First-principles data

bare Mo(110), Hf atom (bonded to 2 H and 8 C, and to 3 Mo of the surface) of intact adsorbed HfCp2Me2, coverage 0.89 per nm² by r2SCAN+rVV10 (remark: partly dissociated, with a bond stretched by over 18%; at best metastable, as a reacted form is lower) -> shortest Hf–H bond 2.10 Å, maximum Hf–H bond length 2.15 Å, shortest Hf–C bond 2.47 Å, maximum Hf–C bond length 2.57 Å, min. Hf-Mo bond length (to surface) 2.76 Å, Hf-Mo bond length to surface (max) 3.43 Å